Computed values

crystal & space group & theory & refr. index & optical anisotropy Δn \\
\hline
TlBC4N4 & I-4m2 & r2SCAN, of the electrons alone, at long wavelengths & 1.571 & 0.018 \\